HSE06 predicts that the (010) surface of PbCd3Se2Te2 (Amm2) (10.1 Å film) has a mean distance to the nearest neighbour of 2.714 Å, a distance between the film's outermost nuclei of 9.287 Å and a shortest distance between two atoms of 2.597 Å.

HSE06 gives the (11-20) surface of CaCu2S2 (P-3m1) (7.7 Å film) a mean distance to the nearest neighbour of 2.396 Å, a distance between the film's outermost nuclei of 5.996 Å and a shortest distance between two atoms of 2.259 Å.

PBEsol gives the (0 0 1) SrMnZrN3 surface (No. 11) (14.6 Å film) a mean distance to the nearest neighbour of 2.044 Å, a distance between the film's outermost nuclei of 12.33 Å and a shortest distance between two atoms of 1.773 Å.

r2SCAN+rVV10 gives a 2D form of PbSnTe2 (No. 38) (1 layer) a mean distance to the nearest neighbour of 2.945 Å, a height between the outermost atoms of 3.152 Å and a lattice constant a of 4.577 Å.

HSE06 predicts that the (0 1 0) BaZnO2 surface (No. 33) (11.0 Å film) has a mean distance to the nearest neighbour of 2.067 Å, a distance between the film's outermost nuclei of 9.611 Å and a shortest distance between two atoms of 1.881 Å.

PBEsol gives the (10-11) Mn2Te3 surface (No. 193) (6.1 Å film) a mean distance to the nearest neighbour of 2.607 Å, a distance between the film's outermost nuclei of 5.337 Å and a shortest distance between two atoms of 2.568 Å.

PBEsol gives the (010) surface of EuIrSn2 (Cmcm) (5.5 Å film) a mean distance to the nearest neighbour of 2.845 Å, a distance between the film's outermost nuclei of 3.596 Å and a shortest distance between two atoms of 2.745 Å.

r2SCAN gives the (1 1 0) MgGa2 surface (No. 139) (6.4 Å film) a mean distance to the nearest neighbour of 2.819 Å, a distance between the film's outermost nuclei of 4.419 Å and a shortest distance between two atoms of 2.710 Å.

r2SCAN predicts that the (11-20) surface of NiAs-type AlP (P63/mmc) (10.7 Å film) has a mean distance to the nearest neighbour of 2.431 Å, a distance between the film's outermost nuclei of 9.632 Å and a shortest distance between two atoms of 2.378 Å.

PBEsol predicts that a (001) slab of Mn4Al3 (about 10 Å thick ({100} on the underlying cubic axes), with Ga for the outermost Al) has a mean distance to the nearest neighbour of 2.427 Å, a height between the outermost atoms of 8.694 Å and a distance from a replaced site to the nearest atom of the rest of the film of 2.516 Å.

PBEsol predicts that the (11-20) RuNiCu2 surface (No. 160) (5.1 Å film) has a mean distance to the nearest neighbour of 2.416 Å, a distance between the film's outermost nuclei of 3.634 Å and a shortest distance between two atoms of 2.399 Å.

r2SCAN gives the (10-10) RhIn2 surface (No. 189) (19.2 Å film) a mean distance to the nearest neighbour of 2.738 Å, a distance between the film's outermost nuclei of 17.88 Å and a shortest distance between two atoms of 2.671 Å.

HSE06 gives the (11-20) RbZnP surface (No. 194) (10.1 Å film) a mean distance to the nearest neighbour of 2.644 Å, a distance between the film's outermost nuclei of 9.199 Å and a shortest distance between two atoms of 2.204 Å.

r2SCAN gives the (001) surface of MoNiB2 (Pnma) (13.4 Å film) a mean distance to the nearest neighbour of 1.979 Å, a distance between the film's outermost nuclei of 12.40 Å and a shortest distance between two atoms of 1.773 Å.

PBEsol gives a (0001) film of Ir4Co (about 11 Å thick ({111} on the underlying cubic axes), with Ru for the outermost Ir) a mean distance to the nearest neighbour of 2.603 Å, a height between the outermost atoms of 8.386 Å and a distance from a replaced site to the nearest atom of the rest of the film of 2.626 Å.

r2SCAN predicts that the (11-20) surface of Ru3Ir2Ni (P3m1) (4.0 Å film) has a mean distance to the nearest neighbour of 2.432 Å, a distance between the film's outermost nuclei of 2.470 Å and a shortest distance between two atoms of 2.356 Å.

r2SCAN gives the (11-20) InAlPSb surface (No. 160) (4.2 Å film) a mean distance to the nearest neighbour of 2.488 Å, a distance between the film's outermost nuclei of 3.341 Å and a shortest distance between two atoms of 2.286 Å.

r2SCAN+rVV10 predicts that a 2D form of ordered GeSe0.5Te0.5 (No. 26) (3 layers) has a mean distance to the nearest neighbour of 2.626 Å and a height between the outermost atoms of 14.82 Å.

r2SCAN gives the (0 0 1) Pd2Ni surface (No. 71) (12.2 Å film) a mean distance to the nearest neighbour of 2.621 Å, a distance between the film's outermost nuclei of 10.88 Å and a shortest distance between two atoms of 2.612 Å.

r2SCAN predicts that the (11-20) MgV4AlC2 surface (No. 187) (7.3 Å film) has a mean distance to the nearest neighbour of 2.166 Å, a distance between the film's outermost nuclei of 6.196 Å and a shortest distance between two atoms of 1.893 Å.

PBEsol gives the (0 0 1) Ca2FeN2 surface (No. 12) (11.2 Å film) (remark: not the ground state) a mean distance to the nearest neighbour of 1.998 Å, a distance between the film's outermost nuclei of 9.956 Å and a shortest distance between two atoms of 1.736 Å.

HSE06 predicts that the (1 0 0) K2CdGeSe4 surface (No. 121) (11.9 Å film) has a mean distance to the nearest neighbour of 2.660 Å, a distance between the film's outermost nuclei of 10.78 Å and a shortest distance between two atoms of 2.373 Å.

r2SCAN gives the (0001) V3Se4 surface (No. 176) (6.6 Å film) a mean distance to the nearest neighbour of 2.391 Å, a distance between the film's outermost nuclei of 5.989 Å and a shortest distance between two atoms of 2.317 Å.

r2SCAN predicts that the (0 1 0) TiWNi2Si2 surface (No. 11) (9.0 Å film) has a mean distance to the nearest neighbour of 2.345 Å, a distance between the film's outermost nuclei of 7.646 Å and a shortest distance between two atoms of 2.221 Å.